Within MACE-MPA-0+D3(BJ) (machine-learned potential), BaSrZrSnO6 [P4mm] (1 + 1 superlattice) is found to have a Debye temperature (elastic) of 506.0 K.